Calculated properties

Mg2CoGa (P63/mmc) was studied in r2SCAN meta-GGA, where its N(EF) equals 0.53 per eV per atom.
Within r2SCAN meta-GGA, HfRhGe (P-62m) is found to have a N(EF) of 0.56 per eV per atom.